DFT results

formula & symmetry & case & theory & remark & result \\
\hline
bare Mo(110) & - & reaction Ru(dmpd)2 → C14H21Ru* + H* (by C-H scission; Ru(dmpd)2 = bis(2,4-dimethylpentadienyl)ruthenium), 1.12 nm² cell & rev-vdW-DF2//r²SCAN+rVV10 & r2SCAN+rVV10 missed its lab check on barriers; the adsorbed molecule has a nearly broken bond & surface reaction barrier starting from the adsorbed state 0.28 eV \\
the aqueous oxidation of the Ge-Si bond of Ge(GeH3)2(OH)-SiH3 (a cluster model of SiGe) by H2O2 & - & 3 further explicit waters, etchant at 1 mol/L, multistep oxidation & LC-ωPBE-D3(BJ)/SMD//B3LYP-D4 & this method missed its lab check; ωB97M-V's barriers for Ge and SiGe are far above those from measured etch rates & Gibbs free energy barrier at 25 °C (largest rise from the reactants or any preceding minimum) 125.6 kJ mol⁻¹; log10 of the reaction rate per bond in 1/s from the Eyring equation at 25 °C with 1 M etchant -9.2 \\
ZrCl$_{4}$ on an isolated monolayer of WS$_{2}$ & - & intact molecule, surface coverage 0.72 nm^-2 & HSE06-D3//r²SCAN+rVV10 & not checked against measurements & E$_{ad}$ (negative values indicate attraction to the surface) -0.81 eV \\
aqueous-phase reaction between H$_{2}$O and Ge(SiH$_{3}$)$_{4}$ forming Ge(OH)(SiH$_{3}$)$_{3}$ and SiH$_{4}$ & - & purely implicit solvation in pure water, undissociated molecules at 1 M & LC-ωPBE-D3(BJ)/SMD//B3LYP-D4 & checked against only a few measurements & ΔG at 25 °C 28.1 kJ mol⁻¹ \\
cubic BAs & - & interstitial H atom & r²SCAN with HSE06 band edges & not checked against measurements & charge-state transition level (+1/0) referenced to the VBM 0.67 eV; charge-state transition level (+1/0) under the CBM 1.16 eV; charge-state transition level (0/-1) referenced to the VBM 1.06 eV; charge-state transition level (0/-1) under the CBM 0.77 eV \\
gas-phase reaction TiCl3(NEtMe) → TiCl3(NHMe) + C2H4 & - & - & transition-state theory on ωB97M-V//PBE0-D3(BJ) & not checked against measurements & log10[k∞(200 °C)/s⁻¹] -19.6; log10[k∞(300 °C)/s⁻¹] -13.7; log10[k∞(400 °C)/s⁻¹] -9.6 \\
gaseous Mg(NEtMe)(OH) & - & name: (ethylmethylamido)(hydroxo)magnesium & CCSD(T)//ωB97X-D3(BJ) & not checked against measurements & vertical IP 7.55 eV; adiabatic ionization energy 7.31 eV; electron affinity E(optimized neutral) − E(optimized anion) 0.33 eV; VDE (anion) 0.97 eV \\
MoOCl$_{4}$ on clean NiSi(010) (Pnma setting, b the shortest axis) & - & intact molecule, surface coverage 0.89 nm^-2 & r²SCAN+rVV10 & the thin slab distorts; the surface is metastable, as it has a lower form; at best metastable, as a reacted form is lower in r2SCAN+rVV10 & minimum Mo-Ni distance between adsorbate Mo and surface Ni 2.76 angstrom; minimum Mo-Si distance between adsorbate Mo and surface Si 2.54 angstrom; minimum Cl-Si distance between adsorbate Cl and surface Si 2.19 angstrom; minimum Cl-Ni distance between adsorbate Cl and surface Ni 2.23 angstrom; minimum O-Si distance between adsorbate O and surface Si 1.67 angstrom; largest Δr(Mo–Cl) upon adsorption 0.359 angstrom \\
clean Ge(001)-2×1, with its top layer of Si & - & reaction PH3(g) → PH2* + H* (dissociative adsorption) at the two atoms of one dimer (bare Si and bare Si), 2.56 nm² cell & RPBE//r²SCAN+rVV10 & r2SCAN+rVV10 missed its lab check on barriers & barrier height referenced to the adsorbed state 0.63 eV; E$_{TS}$ − E(separated reactants) -0.05 eV; reverse reaction barrier 1.68 eV \\
amorphous phase of In-Ga-Zn-O with 1:3:2 cation stoichiometry & - & O atom (bonded to 2 Ga and 1 Zn; 3.72 Å from the defect) at interstitial H (charge -1; as a hydroxyl; nearest metals Zn at 2.4 Å, In at 2.7 Å, Ga at 2.7 Å, Zn at 2.7 Å and In at 2.8 Å) & r2SCAN meta-GGA & such values missed their lab check; a learned potential made the glass; metals trap two of the electrons, and in HSE06 such forms are almost never as stable as charge +1; includes a lasting rearrangement of the glass & ¹⁷O quadrupolar coupling constant C_Q -3.07 MHz; η (EFG) 0.47 \\
melt-quenched amorphous InGaZnO$_{4}$ (quench rate 270 K/ps) & - & Ga atom (bonded to 4 O; 3.79 Å from the defect) at interstitial H (charge -1; as H on metal; nearest metals In at 1.9 Å, In at 1.9 Å, Zn at 2.9 Å, Ga at 3.1 Å and Zn at 3.7 Å) & LAK on r²SCAN geometries & such values missed their lab check; a learned potential made the glass; usually not the lowest form at this charge & ⁷¹Ga quadrupole coupling constant (C_Q) 35.9 MHz \\
the gas-phase protolysis Ru(C2H5)Cp(CO)2 + CH3CH(CH3)OH → Ru(CH3CH(CH3)O)Cp(CO)2 + C2H6 & - & - & ωB97M-V//ωB97X-D3(BJ) & this method missed its lab check on activation energies & singlet TS enthalpy relative to isolated reactants (T = 298 K) 209.4 kJ mol⁻¹ \\
gaseous Ni(CO)(py) & - & name: carbonyl(pyridine)nickel & ωB97M-V//ωB97X-D3(BJ) & not checked against measurements & adiabatic ionization energy 5.80 eV \\
a free-standing (101) film of 8 cation layers cut from polar orthorhombic (Pca21) ZrO2 & - & polar axis c, with 1 × (OH⁻ added on the positive face and H⁺ added on the negative face) per 37 Å² cell & r²SCAN+rVV10 & not checked against measurements; sensitive to the arrangement of H & vacuum level (VL) offset of the +P face with respect to the −P face 0.05 eV; change in ionization potential relative to the bare film (from the bulk VBM, averaged over both surfaces) -0.58 eV \\
amorphous phase of In-Ga-Zn-O with 3:1:2 cation stoichiometry & - & O atom (bonded to 2 In and 1 Ga; 3.57 Å from the defect) at an O vacancy holding one H (charge +1; as H on metal; the missing O was bonded to 4 In; nearest metals In at 2.0 Å, In at 2.3 Å, In at 2.4 Å, In at 2.4 Å and In at 3.4 Å) & r2SCAN meta-GGA & such values missed their lab check; a learned potential made the glass; the structure isn't a minimum in HSE06; includes a lasting rearrangement of the glass & ¹⁷O quadrupolar coupling constant C_Q 4.96 MHz; η (EFG) 0.62 \\
intermediate in the gas-phase ligand-exchange reaction MoF5 + AlCl3 → MoClF4 + AlCl2F & - & doublet, with both the old and the new bonds & ωB97X-V & - & d(Al–F) for the bond formed by the reaction 1.78 angstrom; Mayer bond order of the new Al–F bond made by the reaction 0.64 \\
beta-Si$_{3}$N$_{4}$ & P6$_{3}$/m & complex of a Si vacancy defect and a N vacancy defect, 3-fold Si-coordinated N site, mean distance 1.73 Å, total magnetic moment 2 μB for q = +1 and 1 μB for q = 0 & HISS & such values missed their lab check & E$_{em}$^vert (e⁻ capture, initial q = +1) 4.06 eV; vertical photoionisation energy for electron release from charge state 0 6.08 eV; vertical emission energy for radiative capture of a hole by the defect in charge state 0 0.55 eV; vertical valence-band-to-defect transition energy, initial charge +1 2.57 eV \\
gas-phase dissociative ionization e⁻ + Ni(MeCp) → Ni + MeCp⁺ + 2 e⁻ & - & - & CCSD(T)//ωB97X-D3(BJ) & not checked against measurements; a ground state's spin is unsure & thermodynamic threshold energy at 0 K 11.25 eV \\
amorphous In-Zn oxide (In:Zn = 1:3) & - & O atom (bonded to 2 In and 2 Zn; 3.14 Å from the defect) at interstitial H (charge -1; as H on metal; nearest metals Zn at 1.6 Å, Zn at 1.9 Å, In at 2.7 Å, Zn at 2.9 Å and Zn at 2.9 Å) & r2SCAN meta-GGA & such values missed their lab check; a learned potential made the glass; usually not the lowest form at this charge; includes a lasting rearrangement of the glass & ¹⁷O quadrupolar coupling constant C_Q 4.27 MHz; η (EFG) 0.89 \\
Al + Ag system (two neutral atoms in free space) & - & best candidate found for the electronic ground state & scalar-relativistic r²SCAN & - & relative energy E$_{rel}$ of the second-lowest vs. the lowest electronic configuration found at 1.6 Å 0.30 eV; relative energy E$_{rel}$ of the second-lowest vs. the lowest electronic configuration found at 1.8 Å 0.54 eV; relative energy E$_{rel}$ of the second-lowest vs. the lowest electronic configuration found at 2 Å 0.72 eV; relative energy E$_{rel}$ of the second-lowest vs. the lowest electronic configuration found at 2.2 Å 0.86 eV \\
dried amorphous SiO$_{2}$ substrate with exposed, strained silicon sites and 1.4 × 10¹⁴ free OH groups per cm² & - & Hf atom (in C11H13Hf; bonded to 11 C, and to O of the surface) of reacted HfCp2Me2 (split into C11H13Hf (on O) and CH3 (on Si)), coverage 0.69 × 10¹⁴ cm⁻² & HSE06 ΔSCF on r²SCAN+rVV10 geometries & its lab check passed, but had no case like this; one small patch, and a learned potential made the glass; the surface is metastable, as it has a lower form; its calibration, in a metal, may not carry over; other products may be lower; less sure for a transition metal in a compound & Hf 4f7/2 XPS binding energy referred to the vacuum level of the surface before adsorption and calibrated to a single measured peak 21.24 eV \\
Sc-Ta co-doped m-Hf$_{0.5}$Zr$_{0.5}$O$_{2}$ (P21/c), 12.5 cat% Sc and 12.5 cat% Ta & - & stress-free, Hf$_{12}$Zr$_{12}$Sc$_{4}$Ta$_{4}$O$_{64}$ SQS supercell, one configuration & r²SCAN+rVV10 & not checked against measurements & total energy relative to the ferroelectric orthorhombic phase (Pca21) -40.7 meV per formula unit \\
reaction of Rh(CH$_{2}$CHCH$_{2}$)$_{3}$ with SiHCl$_{3}$ to form Rh(CH$_{2}$CHCH$_{2}$)$_{2}$(SiCl$_{3}$) and CH$_{3}$CHCH$_{2}$ in the gas phase & - & - & PW6B95-D3(BJ)//ωB97X-D3(BJ) & not checked against measurements & singlet TS enthalpy relative to isolated reactants (T = 298 K) 28.0 kJ mol⁻¹ \\
amorphous HfO$_{2}$ with 6.7 OH groups/nm² & - & surface O atom (bonded to 2 Hf; accepting an H bond from N; 1.4 Å below the adsorbate-free surface's top heavy atom) beside reacted Hf(NMe2)4 (turned into C8H25HfN4 (with H from the slab, on Hf and O)), coverage 0.84 × 10¹⁴ cm⁻² & r²SCAN on r²SCAN+rVV10 geometries & one small patch, and a learned potential made the glass; other products may be lower & ground-state Bader charge of O -1.27 e; O Bader charge (core-hole state, incl. hole charge) -0.76 e \\
gas-phase reaction InH2(NHtBu) → InH + tBuNH2 & - & - & ωB97M-V//PBE0-D3(BJ) & not checked against measurements & one-step activation enthalpy at 298 K 208.3 kJ mol⁻¹; ΔG‡ (298 K, 1 bar), one step 207 kJ mol⁻¹; ΔG‡ (500 K, 1 bar), one step 207 kJ mol⁻¹; ΔG‡ (700 K, 1 bar), one step 207 kJ mol⁻¹ \\
clean Cu(100) & - & reaction BuSH → SH* + C4H9* (BuSH = butanethiol), 1.01 nm² surface unit cell & rev-vdW-DF2//r²SCAN+rVV10 & not checked against measurements & reaction energy before product desorption, relative to the separated reactants, with the surface annealed -1.22 eV \\
amorphous Y$_{2}$Si$_{2}$O$_{7}$ with one added Ru atom & - & charge: +2, configurational average over supercells & DD-PBE0 on r²SCAN geometries & not checked against measurements; a learned potential made the glass & migration barrier over 10 Å from the lowest-energy site 3.31 eV \\
sinoite (Si$_{2}$N$_{2}$O) & - & Si vacancy defect, q = -3, S = 1/2, approximately C1 symmetry & PBEsol on HSE06 geometries & - & total spin population on the N atoms 0.93 electrons; total spin population on the O atoms 0.02 electrons; total spin population on the Si atoms 0.05 electrons \\
oxidation of the Ge–H bond in the Ge cluster model Ge(GeH$_{3}$)$_{2}$(OH)-H by peracetic acid in aqueous solution & - & +3 explicit H2O, 1 M etchant, 1-step oxidation & ωB97M-V/SMD//B3LYP-D4 & this method missed its lab check; probably too high, as this functional overestimates saddles with a long O-O bond & relative free energy of the TS (Ge-H and O-O cleavage with Ge-O and H-O formation, separated reactants = 0, 25 °C) 114.5 kJ mol⁻¹ \\
amorphous Al$_{2}$O$_{3}$ with 7.2 OH/nm² & - & MoCl5 adsorbed on a full inhibitor layer of acetylacetone (enol) (bound by Hacac + OH* → C5H7O2* + H2O; 3.6 per nm²), 1.11 nm² surface unit cell & transition-state theory on r²SCAN+rVV10 & not checked against measurements; one patch of a glass that a learned potential made; the adsorbed precursor is ionized, so this holds only at about one per cell; the slab has a lower form; with estimated vibrations & Arrhenius activation energy of molecular desorption at 400 °C 0.77 eV; log10(ν$_{des}$ / s⁻¹) for desorption of the intact molecule at 400 °C 16.5; common logarithm of k$_{des}$ in s⁻¹ for the molecularly adsorbed species leaving intact at 250 °C 9.1; common logarithm of k$_{des}$ in s⁻¹ for the molecularly adsorbed species leaving intact at 400 °C 10.8; common logarithm of k$_{des}$ in s⁻¹ for the molecularly adsorbed species leaving intact at 550 °C 11.8 \\
a-GaZnO (Ga:Zn = 1:2) & - & O atom (bonded to 2 Ga and 1 Zn; 2.52 Å from the defect) at interstitial H (charge +1; as a hydroxyl; nearest metals Ga at 2.4 Å, Zn at 2.5 Å, Zn at 2.6 Å, Ga at 2.8 Å and Zn at 3.1 Å) & r2SCAN meta-GGA & not checked against measurements; a learned potential made the glass; without the cell's charged background, about 0.2 eV higher per unit of positive charge; with the core hole its sign may differ & initial-state O 1s binding energy relative to the average for oxygen in the defect-free film -0.01 eV; initial-state O 1s core-level binding energy shift relative to the same atom in the defect-free structure 0.20 eV \\
Mo$_{5}$Si$_{3}$(110) & I4/mcm & outer planes as cut: Mo2/Mo2Si2/Mo2/Si at depths of 0.0/1.4/2.7/3.6 Å, axes: 9.7 × 9.7 × 4.9 Å & optB88-vdW//rev-vdW-DF2 & not checked against measurements & surface energy (at mid-range chemical potentials) 3.07 J/m2 \\